{"formula": "tetragonal Ni4ZrSc5", "sg": "P4/mmm", "case": "(100) slab, outermost layer Ni (out of ZrNi4), subsurface 5 Sc", "xc": "r²SCAN", "work function [eV]": 3.7}
{"formula": "K2UO4", "sg": "I4/mmm", "case": "Cl on O's site, site 4e at 0 0 0.15", "xc": "HSE", "transition level above valence band (+1/0) [eV]": 2.32, "transition level below conduction band (+1/0) [eV]": 1.60}
{"formula": "α-Al2O3", "sg": "R-3c", "case": "La-Ti pair (La_Al–Ti_Al)", "xc": "HSE", "binding energy (positive if they attract) (Fermi level at the valence band's top) [eV]": -0.28, "binding energy (positive if they attract) (Fermi level at mid-gap) [eV]": 0.33, "binding energy (positive if they attract) (Fermi level at the conduction band's bottom) [eV]": 0.33, "binding energy (positive if they attract) (between neutral defects) [eV]": 0.14}
{"formula": "monoclinic Ga2O3", "case": "N-Sn pair (N_O–Sn_Ga)", "xc": "HSE", "transition level above valence band (+2/+1) [eV]": 1.15, "transition level below conduction band (+2/+1) [eV]": 3.04, "transition level above valence band (+1/0) [eV]": 1.71, "transition level below conduction band (+1/0) [eV]": 2.47}
{"formula": "GaAl4Sb5", "sg": "Imm2", "case": "Al and Ga on each other's sites, charge: 0", "xc": "r2SCAN+rVV10", "energy to exchange two nearby atoms [eV]": 0.00}
{"formula": "orthorhombic MgCa14Ba", "sg": "Amm2", "case": "(001) slab, outermost layer 4 Ca, subsurface 4 Ca and 4 Ca", "xc": "r²SCAN", "work function [eV]": 2.9}
{"formula": "trigonal AlSiSe3", "sg": "P-31m", "case": "Si vacancy, growth conditions most conducive to defect formation", "xc": "r2SCAN+rVV10 with HSE06 band edges", "remark": "further charges may be stable", "formation energy with Fermi level in mid gap [eV]": 1.70}
{"formula": "ZnInGaO4", "sg": "R3m", "case": "(11-20) surface, ending in ZnInGaO4 over ZnInGaO4, from the bulk band edges", "xc": "HSE", "electron affinity [eV]": 3.9}
{"formula": "c-Si", "case": "P-vacancy pair (P_Si–V_Si)", "xc": "HSE", "remark": "the host may rearrange around v_Si(-2)", "binding energy (positive if they attract) (Fermi level at the conduction band's bottom) [eV]": 1.47}
{"formula": "rhombohedral RhInSr3O6", "sg": "R-3c", "case": "substitutional Li impurity at the Sr site", "xc": "r2SCAN with HSE06 band edges", "remark": "further charges may be stable", "transition level above valence band (0/-1) [eV]": 0.84, "transition level below conduction band (0/-1) [eV]": 2.48}
{"formula": "YRh4B4", "sg": "P42/nmc", "case": "(100) surface, ending in half a plane of Rh over B", "xc": "r²SCAN", "outer atoms move out from slab middle (Rh) [Å]": -0.06}
{"formula": "Ta2V0.75Cr0.25O6", "sg": "P42/mnm", "case": "randomly mixed alloy", "xc": "r2SCAN+U", "mean sizes of spin moments in atomic spheres (V) [μB]": 2.14, "mean sizes of spin moments in atomic spheres (Cr) [μB]": 3.08}